At the PBEsol on HSE06 geometries level, Fe on Ga's site next to In on Ga's site in wurtzite GaN (P63mc) (charge 0, spin 5/2, about Cs symmetry, nucleus: Fe with 4 N at 1.95 to 1.98 Å, part of the defect and with the most spin) (remark: transition-metal guests' couplings missed their lab check; the orbital term is left out, and may be large) shows an isotropic ⁵⁷Fe hyperfine coupling a of -11.3 MHz and an axial ⁵⁷Fe hyperfine coupling b (A∥ = a + 2b) of -0.12 MHz.